1. initially clean Rh(111) after adsorption of 12.1 F atoms per nm², reaction HF(g) → F(surface) + 1/2 H2(g), 0.75 nm² slab cell: r2SCAN+rVV10 (remark: this method missed its lab check; a rebuilt layer, which a real surface needn't reach; r2SCAN+rVV10's magnetism here may be an artefact) coverage-averaged reaction energy, 0 → this coverage 0.22 eV
2. ZnO (P63mc) with Lu on 1.39% of the Zn sites (5.9×10²⁰ cm⁻³), periodic array of neutral dopants, at the undoped r2SCAN lattice, no spin-orbit coupling: r2SCAN (remark: the same calculation in HSE06 missed its lab check) computed Eg(doped) − Eg(undoped), taken between host-like band edges 0.016 eV